Computed values

## Cs2ThU3O12 (space group R-3m)
DFT-r2SCAN results
per-atom electron population of the occupied Cs(5p) states: 6.0
DOS-weighted average of E − E_VBM over occupied Cs 5p states: -6.87 eV
per-atom electron population of the occupied Th(6d) states: 1.3
DOS-weighted average of E − E_VBM over occupied Th 6d states: -2.68 eV
per-atom electron population of the occupied Th(5f) states: 0.6
DOS-weighted average of E − E_VBM over occupied Th 5f states: -1.56 eV

## MnU2N3 (manganese uranium nitride) (space group #71)
DFT-r2SCAN results
per-atom electron population of the occupied Mn(3d) states: 5.4
normalized first moment of the occupied Mn 3d projected density of states about EF: -2.98 eV
per-atom electron population of the occupied U(6d) states: 1.9
normalized first moment of the occupied U 6d projected density of states about EF: -3.95 eV
per-atom electron population of the occupied U(5f) states: 2.8
normalized first moment of the occupied U 5f projected density of states about EF: -1.16 eV

## LiMgPdSn-type MnFeCoSi
DFT-r2SCAN results
per-atom electron population of the occupied Mn(3d) states: 6.0
normalized first moment of the occupied Mn 3d projected density of states about EF: -2.16 eV
per-atom electron population of the occupied Fe(3d) states: 6.8
normalized first moment of the occupied Fe 3d projected density of states about EF: -2.73 eV
per-atom electron population of the occupied Co(3d) states: 7.9
normalized first moment of the occupied Co 3d projected density of states about EF: -2.60 eV

## CsRuSe2 (cesium ruthenium selenide) (space group #15)
r²SCAN+rVV10 results
per-atom electron population of the occupied Cs(5p) states: 6.0
DOS-weighted average of E − E_VBM over occupied Cs 5p states: -8.94 eV
per-atom electron population of the occupied Ru(4d) states: 7.0
DOS-weighted average of E − E_VBM over occupied Ru 4d states: -3.03 eV
per-atom electron population of the occupied Se(4p) states: 4.5
DOS-weighted average of E − E_VBM over occupied Se 4p states: -3.34 eV

## C4H9CdCl3N2O (space group P21/c)
r²SCAN+rVV10 results
per-atom electron population of the occupied C(2p) states: 2.7
DOS-weighted average of E − E_VBM over occupied C 2p states: -4.87 eV
per-atom electron population of the occupied O(2p) states: 5.0
DOS-weighted average of E − E_VBM over occupied O 2p states: -4.69 eV
per-atom electron population of the occupied Cl(3p) states: 5.7
DOS-weighted average of E − E_VBM over occupied Cl 3p states: -1.31 eV

## CsNpV2O8 (cesium neptunium vanadium oxide) (space group #12)
r²SCAN+U results
per-atom electron population of the occupied V(3d) states: 2.9
DOS-weighted average of E − E_VBM over occupied V 3d states: -3.80 eV
per-atom electron population of the occupied O(2p) states: 4.7
DOS-weighted average of E − E_VBM over occupied O 2p states: -2.91 eV

## intermetallic TiVCu4Zn2 (space group #123)
DFT-r2SCAN results
per-atom electron population of the occupied Ti(3d) states: 3.2
normalized first moment of the occupied Ti 3d projected density of states about EF: -2.02 eV
per-atom electron population of the occupied V(3d) states: 4.2
normalized first moment of the occupied V 3d projected density of states about EF: -1.78 eV
per-atom electron population of the occupied Cu(3d) states: 9.7
normalized first moment of the occupied Cu 3d projected density of states about EF: -3.53 eV

## intermetallic LaAc2ThBi4 (space group #10)
r²SCAN+rVV10 results
per-atom electron population of the occupied Th(6d) states: 2.6
per-atom electron population of the occupied Th(5f) states: 0.5
normalized first moment of the occupied Th 5f projected density of states about EF: -1.74 eV
per-atom electron population of the occupied Bi(6s) states: 1.6
normalized first moment of the occupied Bi 6s projected density of states about EF: -10.88 eV
per-atom electron population of the occupied Bi(6p) states: 3.7

## TlBi2CuS4 (space group Cmcm)
r²SCAN+rVV10 results
per-atom electron population of the occupied Tl(6s) states: 1.9
DOS-weighted average of E − E_VBM over occupied Tl 6s states: -4.63 eV
per-atom electron population of the occupied Tl(6p) states: 0.9
per-atom electron population of the occupied Bi(6s) states: 2.0
DOS-weighted average of E − E_VBM over occupied Bi 6s states: -10.60 eV
per-atom electron population of the occupied Bi(6p) states: 2.2

## Ba2Y3S6 (barium yttrium sulfide) (space group #12)
r²SCAN+rVV10 results
per-atom electron population of the occupied Ba(5p) states: 6.0
normalized first moment of the occupied Ba 5p projected density of states about EF: -14.50 eV
per-atom electron population of the occupied Y(4d) states: 1.9
per-atom electron population of the occupied S(3p) states: 5.0
normalized first moment of the occupied S 3p projected density of states about EF: -4.31 eV

## Ta2MoCo (space group Fm-3m)
DFT-r2SCAN results
per-atom electron population of the occupied Ta(5d) states: 3.9
normalized first moment of the occupied Ta 5d projected density of states about EF: -2.62 eV
per-atom electron population of the occupied Mo(4d) states: 5.5
normalized first moment of the occupied Mo 4d projected density of states about EF: -2.36 eV
per-atom electron population of the occupied Co(3d) states: 7.7
normalized first moment of the occupied Co 3d projected density of states about EF: -2.49 eV

## C2H4N8O2Rb2 (space group #14)
r²SCAN+rVV10 results
per-atom electron population of the occupied Rb(4p) states: 6.0
DOS-weighted average of E − E_VBM over occupied Rb 4p states: -8.67 eV
per-atom electron population of the occupied C(2p) states: 2.5
DOS-weighted average of E − E_VBM over occupied C 2p states: -5.85 eV
per-atom electron population of the occupied O(2p) states: 5.1
DOS-weighted average of E − E_VBM over occupied O 2p states: -3.21 eV

## lüneburgite (Mg3[BPO4(OH)3]2·6H2O)
r²SCAN+rVV10 results
per-atom electron population of the occupied O(2p) states: 5.1
DOS-weighted average of E − E_VBM over occupied O 2p states: -3.12 eV

## intermetallic ZrNb3 (space group #71)
DFT-r2SCAN results
per-atom electron population of the occupied Zr(4d) states: 3.0
normalized first moment of the occupied Zr 4d projected density of states about EF: -1.56 eV
per-atom electron population of the occupied Nb(4d) states: 4.3
normalized first moment of the occupied Nb 4d projected density of states about EF: -1.54 eV

## Mn4GaGe3 (manganese gallium germanide) (space group #146)
DFT-r2SCAN results
per-atom electron population of the occupied Mn(3d) states: 5.8
normalized first moment of the occupied Mn 3d projected density of states about EF: -2.69 eV
per-atom electron population of the occupied Ga(4s) states: 1.3
normalized first moment of the occupied Ga 4s projected density of states about EF: -6.72 eV
per-atom electron population of the occupied Ga(4p) states: 2.4
normalized first moment of the occupied Ga 4p projected density of states about EF: -4.04 eV

## K2BiIO6 (space group #225)
DFT-r2SCAN results
per-atom electron population of the occupied I(5p) states: 1.4
DOS-weighted average of E − E_VBM over occupied I 5p states: -6.15 eV
per-atom electron population of the occupied O(2p) states: 5.1
DOS-weighted average of E − E_VBM over occupied O 2p states: -2.21 eV

## CsTlBr2 (cesium thallium bromide) (space group #166)
r²SCAN+rVV10 results
per-atom electron population of the occupied Cs(5p) states: 6.0
DOS-weighted average of E − E_VBM over occupied Cs 5p states: -7.06 eV
per-atom electron population of the occupied Tl(6s) states: 2.0
DOS-weighted average of E − E_VBM over occupied Tl 6s states: -3.27 eV
per-atom electron population of the occupied Tl(6p) states: 0.8
per-atom electron population of the occupied Br(4p) states: 5.6

## Sc2V4Co3C3 (scandium vanadium cobalt carbide) (space group #15)
DFT-r2SCAN results
per-atom electron population of the occupied Sc(3d) states: 1.9
normalized first moment of the occupied Sc 3d projected density of states about EF: -2.49 eV
per-atom electron population of the occupied V(3d) states: 3.9
normalized first moment of the occupied V 3d projected density of states about EF: -2.62 eV
per-atom electron population of the occupied Co(3d) states: 7.7
normalized first moment of the occupied Co 3d projected density of states about EF: -2.51 eV

## Ba2TeBr2 (space group #164)
r²SCAN+rVV10 results
per-atom electron population of the occupied Br(4p) states: 5.8
DOS-weighted average of E − E_VBM over occupied Br 4p states: -2.44 eV

## Rb2AuAs (rubidium gold arsenide) (space group #63)
r²SCAN+rVV10 results
per-atom electron population of the occupied As(4p) states: 4.4
DOS-weighted average of E − E_VBM over occupied As 4p states: -1.64 eV

## AuCrGeSe3 (space group #63)
DFT-r2SCAN results
per-atom electron population of the occupied Ge(4p) states: 2.1
per-atom electron population of the occupied Se(4p) states: 4.5
DOS-weighted average of E − E_VBM over occupied Se 4p states: -3.33 eV

## Sc8CTe3Se3 (space group #166)
DFT-r2SCAN results
per-atom electron population of the occupied Te(5p) states: 4.7
normalized first moment of the occupied Te 5p projected density of states about EF: -4.07 eV
per-atom electron population of the occupied Se(4p) states: 4.7
normalized first moment of the occupied Se 4p projected density of states about EF: -5.18 eV

## SrWON2 (space group #26)
DFT-r2SCAN results
per-atom electron population of the occupied W(5d) states: 3.4
DOS-weighted average of E − E_VBM over occupied W 5d states: -4.81 eV
per-atom electron population of the occupied O(2p) states: 5.0
DOS-weighted average of E − E_VBM over occupied O 2p states: -4.02 eV
per-atom electron population of the occupied N(2p) states: 4.2
DOS-weighted average of E − E_VBM over occupied N 2p states: -3.10 eV

## MnTeO2 (space group R-3m)
r²SCAN+U results
per-atom electron population of the occupied Mn(3d) states: 5.1
normalized first moment of the occupied Mn 3d projected density of states about EF: -3.04 eV
per-atom electron population of the occupied Te(5s) states: 1.7
normalized first moment of the occupied Te 5s projected density of states about EF: -10.57 eV
per-atom electron population of the occupied Te(5p) states: 2.9
normalized first moment of the occupied Te 5p projected density of states about EF: -4.21 eV

## intermetallic Pd4Cu3In (space group #123)
DFT-r2SCAN results
per-atom electron population of the occupied Pd(4d) states: 9.4
normalized first moment of the occupied Pd 4d projected density of states about EF: -2.94 eV
per-atom electron population of the occupied Cu(3d) states: 9.8
normalized first moment of the occupied Cu 3d projected density of states about EF: -2.22 eV
per-atom electron population of the occupied In(5s) states: 1.2
normalized first moment of the occupied In 5s projected density of states about EF: -6.44 eV

## BiCrO4Cl (space group #12)
DFT-r2SCAN results
per-atom electron population of the occupied Cl(3p) states: 5.4
DOS-weighted average of E − E_VBM over occupied Cl 3p states: -1.20 eV
per-atom electron population of the occupied O(2p) states: 4.7
DOS-weighted average of E − E_VBM over occupied O 2p states: -2.46 eV

## intermetallic Fe4AuAl5 (space group #123)
DFT-r2SCAN results
per-atom electron population of the occupied Fe(3d) states: 7.0
normalized first moment of the occupied Fe 3d projected density of states about EF: -2.23 eV
per-atom electron population of the occupied Au(5d) states: 9.6
normalized first moment of the occupied Au 5d projected density of states about EF: -6.09 eV
per-atom electron population of the occupied Al(3p) states: 2.4
normalized first moment of the occupied Al 3p projected density of states about EF: -4.34 eV

## Na5AgI6 (sodium silver iodide) (space group #12)
r²SCAN+rVV10 results
per-atom electron population of the occupied Ag(4d) states: 10
DOS-weighted average of E − E_VBM over occupied Ag 4d states: -2.35 eV
per-atom electron population of the occupied I(5p) states: 5.7
DOS-weighted average of E − E_VBM over occupied I 5p states: -1.57 eV

## (XeF2)(IF5) (space group #87)
r²SCAN+rVV10 results
per-atom electron population of the occupied Xe(5p) states: 4.6
DOS-weighted average of E − E_VBM over occupied Xe 5p states: -1.95 eV
per-atom electron population of the occupied I(5p) states: 1.8
DOS-weighted average of E − E_VBM over occupied I 5p states: -5.67 eV
per-atom electron population of the occupied F(2p) states: 5.4
DOS-weighted average of E − E_VBM over occupied F 2p states: -2.78 eV

## NaBaScBr6 (sodium barium scandium bromide) (space group #163)
r²SCAN+rVV10 results
per-atom electron population of the occupied Ba(5p) states: 6.0
DOS-weighted average of E − E_VBM over occupied Ba 5p states: -11.25 eV
per-atom electron population of the occupied Sc(3d) states: 1.5
per-atom electron population of the occupied Br(4p) states: 5.6
DOS-weighted average of E − E_VBM over occupied Br 4p states: -1.15 eV

## CdWSbO6 (space group #102)
r²SCAN+U results
per-atom electron population of the occupied Sb(5p) states: 1.0
DOS-weighted average of E − E_VBM over occupied Sb 5p states: -6.09 eV
per-atom electron population of the occupied O(2p) states: 5.0
DOS-weighted average of E − E_VBM over occupied O 2p states: -3.83 eV

## Ni2ScSnO6 (nickel scandium tin oxide) (space group #146)
r²SCAN+U results
per-atom electron population of the occupied Sn(5p) states: 0.9
normalized first moment of the occupied Sn 5p projected density of states about EF: -4.70 eV
per-atom electron population of the occupied O(2p) states: 5.0
normalized first moment of the occupied O 2p projected density of states about EF: -3.20 eV